- hydroxylated (111) surface of MgO bearing 13.1 bridging OH groups per nm², following replacement of 3.3 of these groups per nm² with fluorine, surface unit cell of 0.92 nm²: r²SCAN+rVV10 ΔE_vac vs. the unmodified surface (referenced to the potential deep in the slab) 0.85 eV
- initially bare GaAs(110), after adsorbing 8.9 HCl per nm², 1.35 nm² cell: RPBE//r²SCAN+rVV10 (remark: a rebuilt layer, which a real surface needn't reach; r2SCAN+rVV10 missed its lab check on level shifts) ΔE_vac vs. the unmodified surface (referenced to the potential deep in the slab) 0.41 eV
- OH/H-terminated Ge(100)-(2×1), one OH and one H per dimer with the OH all on one side of the row, with 1.6 OH per nm² replaced by Cl, surface unit cell of 1.28 nm²: rev-vdW-DF2//r²SCAN+rVV10 (remark: r2SCAN+rVV10 missed its lab check on level shifts) ΔE_vac vs. the unmodified surface (referenced to the potential deep in the slab) 0.56 eV
- α-quartz SiO2(10-10) with 7.6 vicinal silanols per nm², after replacing 7.6 OH per nm² by F, 1.31 nm² cell: RPBE//r²SCAN+rVV10 ΔE_vac vs. the unmodified surface (referenced to the potential deep in the slab) 0.86 eV
- GaN(10-10), with one NH2 on each top Ga and one H on each top N, after replacing 4.1 NH2 per nm² by Br, 0.99 nm² cell: rev-vdW-DF2//r²SCAN+rVV10 ΔE_vac vs. the unmodified surface (referenced to the potential deep in the slab) 0.81 eV
- initially bare tetragonal SrTiO3(001), TiO2-ended, after adsorbing 9.9 HCl per nm², 1.21 nm² cell: rev-vdW-DF2//r²SCAN+rVV10 (remark: a rebuilt layer, which a real surface needn't reach) ΔE_vac vs. the unmodified surface (referenced to the potential deep in the slab) 1.55 eV
- initially bare α-Al2O3(1-102), after replacing 4.1 O per nm² by S, surface unit cell of 1.22 nm²: HSE06//r²SCAN+rVV10 ΔE_vac vs. the unmodified surface (referenced to the potential deep in the slab) 1.68 eV
- initially bare anatase TiO2(001), after adsorbing 7.0 HCl per nm², 1.28 nm² cell: HSE06//r²SCAN+rVV10 (remark: a rebuilt layer, which a real surface needn't reach; the starting surface has a lower form) ΔE_vac vs. the unmodified surface (referenced to the potential deep in the slab) 0.92 eV
- a rearranged form of fluorinated hexagonal La2O3(0001), with F, after adsorbing 0.8 HF per nm², 1.20 nm² cell: rev-vdW-DF2//r²SCAN+rVV10 (remark: a rebuilt layer, which a real surface needn't reach) ΔE_vac vs. the unmodified surface (referenced to the potential deep in the slab) -0.25 eV
- a rearranged form of bare monoclinic ZrO2(001), after adsorbing 8.4 HCl per nm², 1.07 nm² cell: HSE06//r²SCAN+rVV10 (remark: a rebuilt layer, which a real surface needn't reach) ΔE_vac vs. the unmodified surface (referenced to the potential deep in the slab) 1.00 eV
- initially bare Cu2O(111), after adsorbing 2.4 HBr per nm², 1.24 nm² cell: HSE06//r²SCAN+rVV10 (remark: a rebuilt layer, which a real surface needn't reach) ΔE_vac vs. the unmodified surface (referenced to the potential deep in the slab) 0.43 eV
- (2×1)-reconstructed Si(100) with one Br on every dimer atom after Br→F exchange of 5.1 per nm², surface unit cell of 1.18 nm²: HSE06//r²SCAN+rVV10 (remark: r2SCAN+rVV10 missed its lab check on level shifts) ΔE_vac vs. the unmodified surface (referenced to the potential deep in the slab) 0.54 eV